DFT (r2SCAN) gives LuGaO3 (P63cm) a heat of formation of -3.0 eV atom⁻¹.
DFT (r2SCAN) gives Eu<sub>2</sub>AsI (R-3m) a heat of formation of -1.7 eV atom⁻¹.
optB86b-vdW gives SnTe<sub>5</sub> (P2/m) a heat of formation of -0.1 eV atom⁻¹.
r2SCAN+rVV10 predicts that PbCaBa (Pnma) has a heat of formation of -0.8 eV atom⁻¹.
hybrid DFT (HSE06) predicts that Ca3Ta2O8 (I41/a) has a heat of formation of -3.1 eV atom⁻¹.
hybrid DFT (HSE06) predicts that Nb<sub>3</sub>ScO<sub>9</sub> (P2<sub>1</sub>/m) has a heat of formation of -2.9 eV atom⁻¹.
DFT (r2SCAN) predicts that Ga<sub>3</sub>Fe<sub>6</sub>Mn (P2<sub>1</sub>/m) has a heat of formation of -0.1 eV atom⁻¹.
DFT (r2SCAN) predicts that CrMo<sub>4</sub>V<sub>8</sub> (C2/m) has a heat of formation of -0.1 eV atom⁻¹.
hybrid DFT (HSE06) gives SnSc<sub>2</sub>Te<sub>4</sub> (C2/m) a heat of formation of -1.1 eV atom⁻¹.
DFT (r2SCAN) gives GaCo<sub>4</sub>Mn<sub>2</sub>Ge (R-3m) a heat of formation of -0.3 eV atom⁻¹.
DFT (r2SCAN) gives Ga<sub>7</sub>Li<sub>2</sub> (R3m) a heat of formation of -0.2 eV atom⁻¹.
r2SCAN+rVV10 predicts that dimorphite (tetraarsenic trisulfide) has a heat of formation of -0.1 eV atom⁻¹.
DFT (r2SCAN) gives NaInCl3 (P21) a heat of formation of -1.6 eV atom⁻¹.
r2SCAN+rVV10 predicts that Ba6P3O (Cmc21) has a heat of formation of -1.5 eV atom⁻¹.
DFT (r2SCAN) gives InCu<sub>3</sub>Te<sub>4</sub> (P-4m2) a heat of formation of -0.2 eV atom⁻¹.
r2SCAN+U predicts that TlNi2SbO6 (R3) has a heat of formation of -1.3 eV atom⁻¹.